Task: estimate the SOGGA result for tetragonal Ag<sub>2</sub>CuTiS<sub>4</sub> (I-42m, tetragonal) (remark: doubtful: the average over energy may be far from the value at the Fermi level itself, and can even change the other way).
Answer: density of electronic states g(E) within roughly 0.4 eV on either side of the Fermi level 0.547 states/eV per atom

Task: estimate the PBEsol result for neutral interstitial N in rhombohedral Hf<sub>2</sub>ZrCr<sub>2</sub>N<sub>5</sub> (R-3m, rhombohedral) (40 atoms per supercell).
Answer: density of electronic states g(E) within roughly 0.4 eV on either side of the Fermi level 0.405 states/eV per atom, near-E<sub>F</sub> spin polarization 16.58 %, total magnetization of the cell 18.84 Bohr magnetons and maximum local spin moment 2.184 Bohr magnetons

Q: What does PBEsol give for Ag substituting for Bi (site 1 of 2) in monoclinic BaBiO3 (C2/m) (1 in 6)?
A: The density of electronic states g(E) within roughly 0.4 eV on either side of the Fermi level is 0.113 states/eV per atom.

Task: estimate the r2SCAN+SOC result for monoclinic Ta<sub>3</sub>Si<sub>5</sub>C<sub>8</sub> (Pm, monoclinic).
Answer: density of electronic states g(E) within roughly 0.4 eV on either side of the Fermi level 0.312 states/eV per atom